Computed values

DFT-PBEsol gives a (100)-oriented surface of mixed-valence perovskite CsAuBr3 (3.8 Å thin film) an E$_{vac}$ − E$_{CBM}$ of 5.20 eV.
DFT (r2SCAN) predicts that In$_3$Ga$_5$Se$_6$S$_2$ (space group Pm) has a theoretical largest E$_g$ near the Fermi energy of 1.192 eV and a theoretical gap between the highest occupied and lowest unoccupied levels of 1.192 eV.
DFT (r2SCAN) predicts that a neutral Ni$_{V}$ center in VNi$_3$Se$_4$ (space group P$\bar{4}$3m) (32-atom cell) has an average outward breathing displacement of the defect's nearest neighbours of -0.024 Å and a displacement d$_{max}$ of the most displaced host atom of 0.028 Å.
hybrid DFT (HSE06) predicts that a neutral Cd$_{i}$ center in MgCd$_2$Se$_3$ (space group Cm) (24-atom cell) has a theoretical largest E$_g$ near the Fermi energy of 1.008 eV and a theoretical gap between the highest occupied and lowest unoccupied levels of 0.116 eV.
DFT (LDA) predicts that a MoCr$_3$Rh$_4$(100) slab (space group I4/mmm) (7.5 Å film) (remark: not the ground state; doubtful: the run may have ended in a false, metastable or unconverged electronic or spin state) has a magnetic moment per atom of 0.33 Bohr magnetons per atom.
rev-vdW-DF2 gives a Sb$_{W}$ center (site 2 of 2) in Nb$_2$W$_2$S$_7$Te (space group P3m1) (1 in 6) (remark: doubtful: it includes the strain energy of another functional's geometry) a ΔE$_{sub}$ of 4.34 eV.
DFT-PBEsol gives MnFe$_3$Ni (space group R3m) (remark: doubtful) an electronic DOS in a window of about ±0.4 eV centered on the Fermi energy of 1.477 states/eV per atom, a spin polarization near the Fermi level of 1.35 % and a highest spin magnetic moment among all atomic sites of 1.334 μB.
r2SCAN+SOC predicts that a Hg$_{Cd}$ center in BeCd$_2$O$_3$ (space group Cmc2$_1$) (1 in 16) (remark: doubtful: it includes the strain energy of another functional's geometry) has a ΔE$_{sub}$ of 1.89 eV.
DFT-PBEsol gives K$_2$Li$_3$Br$_5$ (space group C2/m) a theoretical minimum direct band gap of 4.421 eV.
SevenNet-0 (machine-learned potential) predicts that Zr4HfTaMo2C8 (space group C2/m) has a polycrystalline shear modulus in the Voigt-Reuss-Hill approximation of 117.2 GPa, a Hill-averaged Young's modulus of 305.5 GPa, an ω$_{max}$(Γ) of the simulation cell of 659.9 cm-1, an energy of mixing ΔE$_{mix}$ (reference states: Zr$_2$TaMoC$_4$ and Zr$_2$HfMoC$_4$, both in space group P2/m) of -1.255 meV/atom, a Hill-averaged Poisson ratio of 0.304 and a polycrystalline longitudinal elastic wave velocity v$_l$ of 6.920 km/s.
BEEF-vdW predicts that a RhPdZnAl(110) slab (space group P4mm) (6.4 Å film) has a work function of 4.89 eV.
GAM gives an As$_{Se}$ center (site 4 of 7) in Hf$_2$Zr$_3$Se$_7$Te$_3$ (space group P1) (1 in 14) (remark: doubtful: it includes the strain energy of another functional's geometry) a ΔE$_{sub}$ of 1.60 eV.
r2SCAN+SOC predicts that a B$_{C}$ center (site 2 of 3) in Zr$_7$C$_3$N$_4$ (space group Cm) (1 in 9) (remark: doubtful: it includes the strain energy of another functional's geometry) has a ΔE$_{sub}$ of 1.12 eV.
HSE06@PBE predicts that an atomically thin sheet of CdCl2-type CdBr$_2$ (2 layers) has an E$_{vac}$ − E$_{CBM}$ of 3.80 eV.
r2SCAN+SOC predicts that the (11-20) surface of BaLaPd2P2 (space group P-3m1) (6.3 Å film) has an electronic DOS in a window of about ±0.2 eV centered on the Fermi energy of 0.663 states/eV per atom.
HSE03 predicts that Hf$_2$Ge (space group I4/mcm) has an electronic DOS in a window of about ±0.2 eV centered on the Fermi energy of 0.284 states/eV per atom.
BEEF-vdW gives ZrPtSe3Te (space group Cm) an electronic DOS in a window of about ±0.4 eV centered on the Fermi energy of 0.248 states/eV per atom.
r2SCAN+rVV10 gives a P$_{As}$ center in CuCo$_2$As$_2$O$_8$ (space group P$\bar{1}$) (1 in 8) a M$_{tot}$ per cell of 28 μB and a highest spin magnetic moment among all atomic sites of 2.646 μB.
hybrid DFT (HSE06) predicts that a Li$_2$CdSiS$_4$(100) slab (space group I$\bar{4}$) (8.4 Å film) has an ionisation energy of 6.19 eV.
PET-OMat-S (machine-learned potential) gives a Cl$_{Se}$ center (next to 3 W) in TaW$_3$S$_4$Se$_4$ (space group Pmm2) (1 in 8) (remark: doubtful: it includes the strain energy of another functional's geometry) a ΔE$_{sub}$ of 0.50 eV.
hybrid DFT (HSE06) gives a BaFe$_2$Si$_2$(101) slab (space group I4/mmm) (3.8 Å film) (remark: doubtful) a work function of 4.62 eV.
DFT-PBEsol gives MgMn$_2$SnO$_6$ (space group R3) a theoretical gap between the highest occupied and lowest unoccupied levels of 0.000 eV.
GW (G₀W₀@HSE06) predicts that Ag2CuTaTe4 (space group P-42m, No. 111) has a theoretical bandgap energy of 2.02 eV.
DFT (r2SCAN) predicts that a Zr$_{La}$ center (site 2 of 4) in LaP$_2$ (space group Cc) (1 in 8) has a theoretical largest E$_g$ near the Fermi energy of 0.589 eV and a theoretical gap between the highest occupied and lowest unoccupied levels of 0.000 eV.